Calculated properties

When TiO₂-OI (Pbca) is calculated with r²SCAN+U, the density is 4.76 g/cm³ and the energy above competing phases is 88 meV/atom. Experimentally, it has a density of 4.14 g/cm³ (brookite, specific gravity of mineral).

When MgAlTi₆N₈ (Fm3̄m) is calculated with r²SCAN, the density is 4.99 g/cm³, the energy above competing phases is 55 meV/atom, the cohesive energy is 6.25 eV/atom and the states at Fermi level is 0.27 per eV per atom.

We ran rev-vdW-DF2 on Tl2ZnO2 (P3m1) and found that its density is 9.42 g/cm³ and its energy above competing phases is 125 meV/atom.

When BaGeSi (Pnma) is calculated with r²SCAN, the density is 4.37 g/cm³, the energy above competing phases is 12 meV/atom and the cohesive energy is 4.06 eV/atom.

When TaIrSi (F4̄3m) is calculated with r²SCAN+rVV10, the density is 12.95 g/cm³, the energy above competing phases is 78 meV/atom and the cohesive energy is 7.72 eV/atom.

We ran r²SCAN on NaTaO₂ (R3m) and found that its density is 8.96 g/cm³ and its cohesive energy is 6.09 eV/atom.

We ran r²SCAN on Pd₂SeI₂ (P4₁2₁2) and found that its density is 5.25 g/cm³ and its cohesive energy is 2.95 eV/atom.

We ran r²SCAN on SnGe3O8 (Immm) and found that its density is 6.40 g/cm³, its energy above competing phases is 41 meV/atom and its cohesive energy is 4.89 eV/atom.

We ran r²SCAN on VFe9Co2Si4 (R-3m) and found that its density is 7.43 g/cm³, its energy above competing phases is 39 meV/atom, its cohesive energy is 4.94 eV/atom and its states at Fermi level is 0.67 per eV per atom.

We ran r²SCAN on Rb₆K₆WO₆ (R3̄) and found that its density is 2.18 g/cm³, its energy above competing phases is 75 meV/atom, its cohesive energy is 3.05 eV/atom and its states at Fermi level is 0.33 per eV per atom.

We ran r²SCAN on Tl₂AgBrCl₂ (I4/mmm) and found that its density is 6.15 g/cm³.

When InSbO₄ (Cmmm) is calculated with r²SCAN+rVV10, the density is 6.81 g/cm³, the energy above competing phases is 24 meV/atom and the cohesive energy is 4.57 eV/atom. As measured, InSbO4 (tetragonal, P42/mnm) has a density of 6.89 g/cm³ (calculated from lattice parameters).

We ran r²SCAN on CsAuAl₂Te₄ (C2/c) and found that its density is 4.61 g/cm³, its energy above competing phases is 70 meV/atom and its cohesive energy is 3.18 eV/atom.

We ran GGA-PBEsol on Nb2SnB (P63/mmc) and found that its density is 8.16 g/cm³, its energy above competing phases is 35 meV/atom and its states at Fermi level is 0.51 per eV per atom.

We ran r²SCAN on Li₁₃Cr₃Mn₂Si₁₀HF₁₀ (P4mm) and found that its density is 3.50 g/cm³, its energy above competing phases is 62 meV/atom, its cohesive energy is 4.15 eV/atom and its states at Fermi level is 0.14 per eV per atom.

We ran r²SCAN on GaAl4 (I4/mmm) and found that its density is 3.65 g/cm³, its energy above competing phases is 37 meV/atom, its cohesive energy is 3.40 eV/atom and its states at Fermi level is 0.38 per eV per atom.

When CdAl₂GeN₄ (Pmn2₁) is calculated with r²SCAN+rVV10, the density is 5.27 g/cm³, the energy above competing phases is 22 meV/atom and the cohesive energy is 4.91 eV/atom.

When Ti₄C₂ON (R3̄m) is calculated with r²SCAN, the density is 5.15 g/cm³, the energy above competing phases is 23 meV/atom, the cohesive energy is 6.91 eV/atom and the states at Fermi level is 0.41 per eV per atom.

We ran r²SCAN on ZrTi₃N₃ (C2/m) and found that its density is 5.65 g/cm³, its energy above competing phases is 27 meV/atom and its states at Fermi level is 0.46 per eV per atom.

When CaP (P6̄2m) is calculated with r²SCAN, the density is 2.45 g/cm³, the energy above competing phases is -35 meV/atom and the cohesive energy is 4.02 eV/atom.

We ran r²SCAN on MnCrNbO₆ (P312) and found that its density is 5.37 g/cm³ and its cohesive energy is 5.74 eV/atom.

We ran r²SCAN on LiSbO₂ (C2/c) and found that its density is 4.17 g/cm³, its energy above competing phases is 47 meV/atom and its cohesive energy is 4.15 eV/atom.

When BaY₂ZnTe₅ (I4/mcm) is calculated with r²SCAN, the density is 5.98 g/cm³, the energy above competing phases is 148 meV/atom and the cohesive energy is 3.99 eV/atom.

We ran r²SCAN on Sr₂Rh (I4/m) and found that its density is 4.85 g/cm³, its energy above competing phases is 55 meV/atom, its cohesive energy is 3.16 eV/atom and its states at Fermi level is 0.65 per eV per atom.